Relaxed structures from a DFT study of CO adsorbed on bare amorphous HfO2

They can include metastable forms and reference structures, such as a clean host or a free molecule. Learned potentials proposed many of the starting structures, and made any amorphous part.

A slab (CH6Hf28O60), relaxed in r2SCAN+rVV10 with the first 49 atoms held:
95
Lattice="11.0452 0 0 -0.3012 10.8186 0 0 0 28" pbc="T T F"
H 3.936 6.808 5
O 4.146 7.473 5.655
H 0.503 1.544 6.021
H 2.618 3.776 6.006
O 1.034 0.885 6.479
O 1.971 3.436 6.627
H 6.892 8.544 6.691
O 1.544 9.102 6.869
O 9.528 8.735 7.066
Hf 3.057 7.979 7.209
H 4.377 10.627 7.22
O 2.018 6.307 7.3
O 4.565 9.685 7.311
O 6.901 8.257 7.61
Hf -0.088 9.996 7.559
O 10.165 4.413 7.75
Hf 2.333 1.742 7.914
O 4.261 1.958 7.916
Hf 1.026 4.792 7.981
H 6.879 6.044 7.958
O 9.872 0.572 8.287
O 6.962 5.309 8.578
O 7.571 2.533 8.751
Hf 8.725 8.243 8.782
O 1.72 0.124 8.932
Hf 5.617 9.168 9.042
O 1.548 3.061 9.13
Hf 8.717 4.309 9.109
O 3.958 7.954 9.117
Hf 5.618 2.347 9.356
O 9.403 6.454 9.389
O 10.53 9.066 9.431
O 5.564 0.263 9.567
Hf 8.797 1.012 9.78
O 7.66 9.826 9.836
O 0.983 5.385 9.872
O 5.046 4.194 9.951
O 6.887 7.56 9.973
O 9.74 2.813 10.215
Hf 6.206 5.764 10.69
O 1.466 8.172 10.661
Hf 0.733 10.249 10.7
Hf -0.152 6.857 10.828
Hf 0.517 3.438 10.92
O 7.726 4.499 10.956
O 4.279 2.079 11.061
O 6.846 1.814 11.203
Hf 3.387 7.977 11.179
O 5.192 9.052 11.168
O 9.956 0.188 11.287
O 4.149 6.129 11.336
O 1 1.501 11.384
O 2.828 10.183 11.501
Hf 5.107 0.283 11.632
O 10.297 5.051 11.6
Hf 3.983 3.959 11.727
O 9.416 8.087 11.843
Hf 7.378 8.724 11.751
O 2.009 4.167 12.174
O 6.751 6.894 12.414
Hf 7.419 3.092 12.645
O 5.733 4.427 12.637
O 6.659 10.444 12.579
O 0.477 9.923 12.769
O 0.484 6.823 12.913
Hf 10.752 1.04 13.032
O -0.069 3.132 13.191
O 3.059 8.125 13.269
O 8.755 1.662 13.403
O 4.431 0.305 13.511
O 3.773 2.939 13.544
Hf 10.331 5.129 13.586
O 8.352 4.697 13.702
Hf 10.234 8.568 13.8
O 7.91 8.666 13.941
Hf 2.317 10.178 13.9
Hf 1.907 3.33 14.044
O 1.547 1.277 14.131
O 6.284 2.458 14.197
Hf 7.53 6.52 14.204
Hf 1.998 6.813 14.339
Hf 7.637 10.781 14.27
O 9.668 10.447 14.443
O 3.356 5.256 14.495
O 9.539 6.774 14.627
Hf 5.062 4.144 14.778
O 0.868 4.979 14.842
O 0.971 8.498 14.903
Hf 4.914 1.042 15.331
O 6.208 5.724 15.346
O 6.629 0.114 15.696
O 3.116 10.566 15.673
O 4.48 2.833 16.133
C 3.276 7.486 16.37
O 3.894 7.747 17.267

A slab (CH6Hf28O60), relaxed in r2SCAN+rVV10 with the first 49 atoms held:
95
Lattice="11.0452 0 0 -0.3012 10.8186 0 0 0 28" pbc="T T F"
H 3.936 6.808 5
O 4.146 7.473 5.655
H 0.503 1.544 6.021
H 2.618 3.776 6.006
O 1.034 0.885 6.479
O 1.971 3.436 6.627
H 6.892 8.544 6.691
O 1.544 9.102 6.869
O 9.528 8.735 7.066
Hf 3.057 7.979 7.209
H 4.377 10.627 7.22
O 2.018 6.307 7.3
O 4.565 9.685 7.311
O 6.901 8.257 7.61
Hf -0.088 9.996 7.559
O 10.165 4.413 7.75
Hf 2.333 1.742 7.914
O 4.261 1.958 7.916
Hf 1.026 4.792 7.981
H 6.879 6.044 7.958
O 9.872 0.572 8.287
O 6.962 5.309 8.578
O 7.571 2.533 8.751
Hf 8.725 8.243 8.782
O 1.72 0.124 8.932
Hf 5.617 9.168 9.042
O 1.548 3.061 9.13
Hf 8.717 4.309 9.109
O 3.958 7.954 9.117
Hf 5.618 2.347 9.356
O 9.403 6.454 9.389
O 10.53 9.066 9.431
O 5.564 0.263 9.567
Hf 8.797 1.012 9.78
O 7.66 9.826 9.836
O 0.983 5.385 9.872
O 5.046 4.194 9.951
O 6.887 7.56 9.973
O 9.74 2.813 10.215
Hf 6.206 5.764 10.69
O 1.466 8.172 10.661
Hf 0.733 10.249 10.7
Hf -0.152 6.857 10.828
Hf 0.517 3.438 10.92
O 7.726 4.499 10.956
O 4.279 2.079 11.061
O 6.846 1.814 11.203
Hf 3.387 7.977 11.179
O 5.192 9.052 11.168
O 9.954 0.185 11.289
O 4.148 6.13 11.334
O 0.997 1.499 11.382
O 2.827 10.186 11.504
Hf 5.112 0.284 11.631
O 10.297 5.052 11.601
Hf 3.983 3.958 11.728
O 9.422 8.084 11.848
Hf 7.381 8.724 11.751
O 2.009 4.163 12.172
O 6.753 6.896 12.413
Hf 7.416 3.094 12.648
O 5.732 4.433 12.635
O 6.662 10.443 12.579
O 0.478 9.92 12.771
O 0.501 6.813 12.912
Hf 10.753 1.04 13.033
O -0.07 3.131 13.19
O 3.054 8.129 13.268
O 8.754 1.662 13.405
O 4.437 0.309 13.508
O 3.776 2.935 13.543
Hf 10.328 5.122 13.587
O 8.351 4.696 13.704
Hf 10.236 8.571 13.805
O 7.914 8.667 13.942
Hf 2.325 10.184 13.889
Hf 1.912 3.335 14.045
O 1.55 1.278 14.125
O 6.28 2.47 14.199
Hf 7.532 6.523 14.203
Hf 1.982 6.812 14.331
Hf 7.639 10.781 14.272
O 9.671 10.447 14.446
O 3.342 5.253 14.479
O 9.543 6.773 14.62
Hf 5.052 4.16 14.777
O 0.862 4.978 14.844
O 0.971 8.484 14.911
Hf 4.915 1.059 15.327
O 6.208 5.732 15.344
O 6.629 0.127 15.692
O 3.118 10.579 15.667
O 4.474 2.846 16.131
O 3.238 7.51 16.332
C 3.896 8.172 16.979
